{"compound": "H interstitial in an amorphous In-Si mixed oxide (In:Si = 5:1 by moles of metal)", "system": "Fermi level at the conduction band minimum, against ½H2", "method": "DD-PBE0", "remark": "a learned potential made the glass; not checked against measurements", "sample-to-sample standard deviation of the lowest-energy-site formation energy, charge state +1 [eV]": 0.16, "standard deviation of the per-sample minimum formation energy over sites for q = -1 (non-hydride configurations excluded at q = -1) [eV]": 0.34}
{"compound": "α-cristobalite SiO2(101) slab with 4.9 single Si–OH groups per square nanometer of surface", "system": "reaction O-Ge(OEt)3* + Se(SiMe3)2 → O-Ge(OEt)2(Se(SiMe3))* + SiMe3(OEt) (ligand swap with a co-reactant; following O-H* + Ge(OEt)4 → O-Ge(OEt)3* + EtOH; the grafted Ge is bonded to one O of the surface), 1.63 nm² cell", "method": "HSE06-D3(BJ)//r2SCAN+rVV10", "calculated band gap of the thin slab before the reaction step (surface states included) [eV]": 7.05, "slab HOMO energy vs. vacuum before reaction [eV]": -8.11, "position of the initial slab's lowest empty electronic state relative to E_vac [eV]": -1.06, "calculated thin-slab band gap including surface states at the transition state [eV]": 5.02, "calculated thin-slab band gap including surface states after the reaction and removal of any gaseous product [eV]": 5.63, "top of the slab's occupied states referenced to vacuum after the step once any gaseous product has left [eV]": -6.58}
{"compound": "3R-MoS2", "space_group": "R3m", "system": "interstitial Ag, with the pure elements as reservoirs", "method": "r2SCAN+rVV10 with HSE06 band edges", "remark": "a lower state may be missing; not checked against measurements", "formation energy with the Fermi level at midgap [eV]": 1.77, "defect charge state q (EF at midgap) [e]": 1}
{"compound": "H2O adsorbed on the Al(CH3)-precovered (6.9 nm⁻²), Al/Rh-terminated RhAl(110) surface", "system": "1.01 nm² cell", "method": "rev-vdW-DF2", "remark": "this method missed its lab check on clean surfaces", "surface binding energy of the adsorbate, Eb (negative if bound) [eV]": -0.15}
{"compound": "polar orthorhombic (Pca21) HfO2 with Y on 3.12% of the cation sites and H on 1.56% of the anion sites", "system": "stress-free, one quasi-random Hf31YO63H cell, uniform polarization reversal with the polar and spacer layers swapping roles", "method": "PBEsol", "remark": "not checked against measurements", "relative energy of the reversed state (initial state = 0, dopants not redistributed) [meV per formula unit]": 10.3, "half the switched polarization along c [μC/cm²]": 52.9}
{"compound": "second intermediate for Si-N bond breaking in wet etching of silicon nitride by aqueous HF2⁻ (cluster model Si(OH)3-NHSiH3)", "system": "4 further explicit waters, etchant at 1 mol/L, associative path; at this point: adduct", "method": "ωB97M-V/SMD//B3LYP-D4", "Wiberg bond order (WBO) of the silicon–nitrogen bond to the leaving group": 0.41, "net atomic charge of the silicon centre from intrinsic atomic orbitals [e]": 1.89, "net atomic charge of the leaving N from IAO population analysis [e]": -0.95, "Wiberg bond order (WBO) of the new silicon–fluorine bond": 0.51}
{"compound": "hexagonal BN", "system": "B on the N site, at the measured lattice, charge -1, spin 1/2, about C3v symmetry, nucleus: N with 3 B at 1.42 to 1.46 Å, 2.61 Å from the atom with the most spin, mean of 6 alike", "method": "DD-PBE0 on HSE06 geometries", "¹⁴N isotropic hyperfine coupling constant [MHz]": -0.47, "nitrogen-14 anisotropic hyperfine parameter (A∥ − a)/2 [MHz]": 0.52, "¹⁴N quadrupole coupling constant e²qQ/h [MHz]": -0.71, "spin density integrated over the atom's Voronoi cell [electrons]": 0.011}
{"compound": "monoclinic InGaZnO4", "space_group": "P2/m", "system": "Si-on-Ga substitution adjacent to a vacant In site, with its cations ordered, on the In site with 6 O neighbours at a mean 2.19 Å, net spin 1 μB at charge -1 and 0 μB at charge -2", "method": "HSE06", "remark": "from an extrapolated curve; such barriers missed their lab check, and real ones can be far lower", "activation barrier for capture of an electron at charge -1, Marcus model [eV]": 0.09, "hole capture barrier Eb (classical, CCD, initial charge state q = -2) [eV]": 0.01, "non-radiative hole-capture barrier by Marcus theory, starting from charge state -2 [eV]": 0.00}
{"compound": "amorphous InGaZnO_x (In/Ga/Zn molar ratio 2/1/3)", "system": "In atom (bonded to 5 O at 2.05 to 2.28 Å), defect-free, quenched sample 4", "method": "r2SCAN with semicore states", "remark": "such values missed their lab check, which had only other elements; a learned potential made the glass", "indium-115 quadrupolar coupling C_Q [MHz]": -267}
{"compound": "wurtzite AlN", "space_group": "P63mc", "system": "Sc on Al's site next to a vacancy of Al, charge -2, spin 1/2, about C1 symmetry, nucleus: Al with 4 N at 1.86 to 1.89 Å, 1.89 Å from the atom with the most spin", "method": "PBEsol on HSE06 geometries", "quadrupole coupling constant CQ(²⁷Al) [MHz]": -4.19, "spin density integrated over the atom's Voronoi cell [electrons]": 0.004}
{"compound": "H transfer from adsorbed CH3CHCH2N(CH3)CH3 to the Ni/Si-terminated NiSi(010) surface (unit cell with b < a < c) to give CH3N(CH3)CH2CHCH2* and H*", "method": "RPBE//rev-vdW-DF2", "remark": "not checked against measurements", "energy change of the surface reaction, each species adsorbed on its own [eV]": -0.19}
{"compound": "the intermediate in the aqueous cleavage of the Si-O bond of Si(OH)3-OPO(OH)2 (a cluster model of phosphosilicate glass) by two HF", "system": "3 further explicit waters, etchant at 1 mol/L, its parts already together, associative path; at this point: adduct", "method": "B3LYP-D4/C-PCM", "Si–O(leaving group) distance [Å]": 1.782, "length of the new Si-F bond [Å]": 1.702, "angle between the newly bound group and the leaving group at the reaction center [deg]": 179}
{"compound": "amorphous In-Zn mixed oxide with a molar In-to-Zn ratio of 2:1", "system": "O atom (bonded to 4 Zn at 1.89 to 2.03 Å), defect-free, quenched sample 6", "method": "r2SCAN with semicore states", "remark": "such values missed their lab check; a learned potential made the glass", "¹⁷O QCC (C_Q) [MHz]": 3.23}
{"compound": "Al in place of Zr paired with a vacancy of O at the 180° domain wall on (010) in polar orthorhombic (Pca21) ZrO2", "system": "with the tetragonal pattern kept and the polar layers in register, charge +1, defect at (0, 0, 0) and (0.25, -0.25, -0.25) of the non-polar parent's cell, 3-fold O site, one defect per 54 Å² of wall, wall moving with oxygen staying in its cation tetrahedron", "method": "r2SCAN+rVV10", "remark": "not checked against measurements; the wall slides freely from some places; uncorrected for its images' field, which can attract the wall", "highest overall energy barrier for domain-wall motion past the defect in the easier direction [eV]": 0.345, "overall DW propagation barrier across the defect site (harder direction) [eV]": 0.512}
{"compound": "zinc blende AlAs", "space_group": "F-43m", "system": "Ni-on-Al substitution, neutral, 3 unpaired electrons, 1e20 defects/cm³, 300 K, relaxation-time approximation", "method": "r2SCAN + T-matrix and Boltzmann transport", "remark": "this method missed its lab check; leaves out scattering by the defect's spin or reorientation", "frequency below which phonons carry 50% of the heat [THz]": 2.0, "mean free path below which phonons carry 50% of the heat [nm]": 330}
{"compound": "pristine (0001) facet of Re", "system": "ordered monolayer of the thiol C18H38S (R-SH → RS* + ½ H2, R = octadecyl), 4.36 molecules per nm², 2 per cell", "method": "rev-vdW-DF2", "remark": "this kind of calculation missed its lab check", "monolayer thickness (top atom of the uncoated surface to top atom of the molecules, excluding H) [Å]": 19.4}
{"compound": "cubic Pt", "space_group": "Fm-3m", "system": "interstitial S diffusion, under 1 bar each of H2S and H2, as if the solution stayed dilute and no compound formed", "method": "PBEsol + harmonic transition-state theory on rescaled r2SCAN geometries and vibrations", "remark": "not checked against measurements; run without spin, though r2SCAN would give the crystal moments; the small cell strains the interstitial, raising its energy; the small cell strains the saddle, raising its energy", "common logarithm of the permeability coefficient in atoms per metre per second at 100 °C": -31.3, "common logarithm of the permeability coefficient in atoms per metre per second at 400 °C": -8.6, "common logarithm of the permeability coefficient in atoms per metre per second at 800 °C": 2.1}
{"compound": "amorphous InGaZnO_x (In/Ga/Zn molar ratio 1/4/1)", "system": "O atom (bonded to 3 Ga; 2.37 Å from the defect) at an O vacancy holding two H (charge 0; as two H on metals; the missing O was bonded to 2 Ga and 1 Zn; nearest metals Ga at 1.8 Å, Ga at 2.4 Å, Zn at 2.6 Å, Ga at 3.0 Å and Ga at 3.6 Å)", "method": "r²SCAN", "remark": "such values missed their lab check; a learned potential made the glass; includes a lasting rearrangement of the glass", "¹⁷O QCC (C_Q) [MHz]": 6.59, "ηQ": 0.17}
{"compound": "amorphous InGaZnO_x (In/Ga/Zn molar ratio 1/3/6)", "system": "O atom (bonded to 2 In and 2 Zn at 2.03 to 2.16 Å), defect-free, quenched sample 6", "method": "LAK on r2SCAN geometries", "remark": "such values missed their lab check; a learned potential made the glass; the sign means little, as η is near 1", "¹⁷O QCC (C_Q) [MHz]": 3.00}
{"compound": "water-phase oxidation of Si-Si in the silicon model cluster Si(SiH3)3-SiH3 by peroxyacetic acid with HF", "system": "3 further explicit waters, etchant at 1 mol/L, its parts already together, an alternative to the lowest path found, one-step oxidation", "method": "ωB97M-V/C-PCM//B3LYP-D4", "remark": "this method missed its lab check; a structure keeps a stray imaginary mode", "free energy of activation ΔG_act (25 °C, max. rise from reactants or any prior minimum) [kJ/mol]": 125.6}
{"compound": "supported Fe_4 cluster on a single layer of MoTe2", "system": "lowest form found, unreacted with the surface", "method": "rev-vdW-DF2", "remark": "the same calculation in r2SCAN+rVV10 missed its lab check; an atom lies within the surface; includes the cost of raising sunken adatoms to the surface; rests on an intact structure that is metastable against reacting with the surface; a cluster changed between flat and heaped in this method; the flat form isn't level", "cluster binding energy per atom vs. separated adatoms on the surface (positive = bound) [eV]": -0.88, "single-atom removal energy, referenced to an isolated adatom on the surface [eV]": -1.23}
{"compound": "ferroelectric LiNbO3", "space_group": "R3c", "system": "Au-on-Li substitution", "method": "r²SCAN", "shortest Au–O bond length, q = +4 [Å]": 2.00, "off-center displacement of Au (charge state +4) [Å]": 0.20, "shortest Au–O bond length, q = +2 [Å]": 2.02, "off-center displacement of Au (charge state +2) [Å]": 0.08, "shortest Au–O bond length, q = 0 [Å]": 2.13, "off-center displacement of Au (charge state 0) [Å]": 0.79}
{"compound": "amorphous In-Ga oxide (In:Ga = 3:1)", "system": "O atom (bonded to 2 In and 2 Ga; 2.93 Å from the defect) at an O vacancy with one H 2.6 Å away (charge -1; as H on metal; the missing O was bonded to 3 In; the metals nearest to the vacant site are In at 1.6 Å, In at 2.2 Å, In at 2.5 Å, In at 2.8 Å and Ga at 3.0 Å)", "method": "r²SCAN", "remark": "not checked against measurements; a learned potential made the glass; it may ionize in a larger cell; metals trap two of the electrons, and in HSE06 such forms are almost never as stable as charge +1; without the cell's charged background, about 0.2 eV higher per unit of positive charge; with the core hole its sign may differ", "initial-state O 1s core-level binding energy shift relative to the O average in the defect-free film [eV]": 0.56, "defect-induced initial-state shift in the O 1s binding energy of the same atom [eV]": 0.03}
{"compound": "wurtzite ZnO", "space_group": "P63mc", "system": "N-on-O substitution adjacent to an interstitial Li atom, in its lowest form at each charge", "method": "HSE06", "remark": "not checked against measurements", "donor level (+/0) above Ev [eV]": 0.83, "pressure coefficient of ε(+1/0) − EV [meV/GPa]": -11, "∂(E_CBM − ε(+1/0))/∂P [meV/GPa]": 27}
{"compound": "HfZrO4", "space_group": "Pc", "system": "C-on-O substitution adjacent to a Ga-on-Hf substitution, polar orthorhombic phase, Hf and Zr in alternate (001) planes, charge 0, spin 1/2, on the O site with 2 Hf and 1 Zr at a mean 2.11 Å, about C1 symmetry, nucleus: Hf with 7 O at 2.09 to 2.29 Å, 3.06 Å from the atom with the most spin", "method": "PBEsol on HSE06 geometries", "remark": "this charge is never the stable one", "spin density integrated over the atom's Voronoi cell [electrons]": 0.010}
{"compound": "180° domain wall on the (110) plane of Pca2_1 Hf0.75Zr0.25O2", "system": "with the tetragonal pattern reversed and the polar layers in register, cations ordered with one Zr in each 12-atom cell", "method": "PBEsol", "remark": "not checked against measurements; the path didn't fully converge", "barrier per unit wall area for the whole wall to advance one step, oxygen through the cation plane [mJ/m²]": 50.7}
{"compound": "a-Al2O3-coated a-In3GaZn2O8", "system": "O atom (bonded to 1 Zn at 1.96 Å, 2 In at 2.10 to 2.16 Å and 1 Ga at 2.14 Å; 5.0 Å from the defect's centre; 6.8 Å into the amorphous In3GaZn2O8 from the interface) at an O vacancy (charge +2; 6.8 Å into the amorphous In3GaZn2O8 from the interface) in a stack", "method": "HSE06", "remark": "one small model of the interface; includes a wider rearrangement of the stack; an unsure alignment", "IAO-derived net atomic charge q(O) in the ground state [e]": -0.90}
{"compound": "amorphous InGaZnO_x (In/Ga/Zn molar ratio 1/3/2)", "system": "Zn atom (bonded to 5 O; to 4 O without the defect; 3.26 Å from the defect) at interstitial H (charge -1; as H on metal; nearest metals In at 1.8 Å, In at 2.3 Å, Ga at 2.4 Å, Ga at 2.7 Å and Ga at 3.1 Å)", "method": "r²SCAN", "remark": "such values missed their lab check; a learned potential made the glass; usually not the lowest form at this charge; includes a lasting rearrangement of the glass", "nuclear quadrupole coupling constant C_Q of ⁶⁷Zn [MHz]": 36.6, "ηQ": 0.09}
{"compound": "bare Si0.5Ge0.5(100), with buckled dimers (p(2×2))", "system": "etch step (*Ge)2(*SiF)GeF → (*Ge)2GeF2 + *Si (F moving from its neighbour; once the site has reacted with 1 F2), 1.22 nm² cell", "method": "HSE06-D3(BJ)//r2SCAN+rVV10", "remark": "r2SCAN+rVV10 missed its lab check on barriers; one random arrangement of the alloy", "activation energy [eV]": 2.52, "Ea (reverse) [eV]": 0.08}
{"compound": "cubic GaAs", "system": "Ir-on-Ga substitution, charge 0, spin 1, about Cs symmetry, nucleus: Ir with 4 As at 2.38 to 2.41 Å, part of the defect and with the most spin", "method": "DD-PBE0 on HSE06 geometries", "remark": "the ground state is unsure", "spin density integrated over the atom's Voronoi cell [electrons]": 0.831}
{"compound": "vacuum-separated HfO2 (-111) slab containing 5 cation layers and constructed from the monoclinic structure (space group P21/c)", "system": "with 4 × (O replaced by 2 F) on each face per 44 Å² cell", "method": "r2SCAN+rVV10", "remark": "not checked against measurements", "Δd_2,3/d_bulk (cation layers counted from the surface, average of both surfaces) [%]": 0.3}
{"compound": "Cu single adatom on one-layer WSe2, 1.5% biaxial stretch", "method": "r2SCAN+rVV10", "remark": "this method missed its lab check on metal adatoms", "adsorption energy relative to the free atom (negative = bound) [eV]": -1.369}